Within r²SCAN, a D022 TaNi3(100) slab (thickness t = 7.2 Å) is found to have a density of states within about 0.2 eV of the Fermi level of 0.953 states/eV per atom. Within LDA, a (110)-oriented film of Ir2CoZn (~8 Å thick, outermost Co replaced by Ni) is found to have a density of states within about 0.2 eV of the Fermi level of 1.196 states/eV per atom, a spin polarisation near the Fermi level of -8.78 % and a largest spin moment on one atom of 1.024 μB. a hexagonal La2Zn3Al6(10-10) slab (P-62m, hexagonal) (thickness t = 13.4 Å) was studied in PBEsol, where its density of states within about 0.2 eV of the Fermi level equals 0.557 states/eV per atom. Within r²SCAN, a tetragonal MnFe2CoNi2(110) slab (P4/mmm, tetragonal) (thickness t = 3.4 Å) is found to have a density of states within about 0.2 eV of the Fermi level of 0.927 states/eV per atom, a spin polarisation near the Fermi level of -66.94 % and a largest spin moment on one atom of 3.998 μB. Within HSE06, a sheet of FeNb2S6 (C2/m) (2 layers) (remark: doubtful: the cells may be in different spin or electronic states, so their differences needn't come from the stated change) is found to have a density of states within about 0.2 eV of the Fermi level of 0.081 states/eV per atom and a spin polarisation near the Fermi level of -5.09 %. Within r²SCAN+SOC, a tetragonal LaHf2Ir2(100) slab (I4/mmm, tetragonal) (thickness t = 8.9 Å) is found to have a density of states within about 0.2 eV of the Fermi level of 1.129 states/eV per atom. Within HISS, the (001) surface of V2W5 (C2/m) (6.9 Å film) is found to have a density of states within about 0.2 eV of the Fermi level of 0.695 states/eV per atom. cubic HfNbMn2 (Fm-3m, cubic) was studied in LDA, where its density of states within about 0.2 eV of the Fermi level equals 0.901 states/eV per atom, its mean Fermi velocity equals 3.571 10⁵ m/s and its largest spin moment on one atom equals 0.000 μB.